{"compound": "low quartz (SiO2)", "system": "H–F defect pair (H_i–F_O), net spin 0 μB at charge +2 and 1 μB at charge +1, in a metastable form at charge +1", "method": "r2SCAN", "remark": "one charge is never the lowest (negative U); the pair isn't bound at some charges; one vibration describes it poorly; from an extrapolated curve; such values missed their lab check", "Huang–Rhys S of the final charge state +1 after a vertical transition at the geometry of charge state +2": 160}
{"compound": "c-Si", "system": "O–Al defect pair (O_i–Al_Si), net spin 0 μB at charge +1 and 1 μB at charge 0", "method": "r2SCAN", "remark": "one charge is never the lowest (negative U); one charge would lose its carrier to a band; one vibration describes it poorly; from an extrapolated curve; such values missed their lab check", "Huang–Rhys S of the final charge state +1 after a vertical transition at the geometry of charge state 0": 8.2, "Huang–Rhys S of the final charge state 0 after a vertical transition at the geometry of charge state +1": 42}